Simulation summary

Calculations on Sb on Mg's site in MgZn3Se4 [P-43m] (an ordered alloy) with DD-RSH-CAM yield a distance from the Sb atom to its nearest neighbour, Se (charge 0) of 2.72 Å, a displacement of the Sb atom from the lattice site (charge 0) of 0.78 Å, a distance from the Sb atom to its nearest neighbour, Zn (charge -1) of 2.65 Å and a displacement of the Sb atom from the lattice site (charge -1) of 0.76 Å.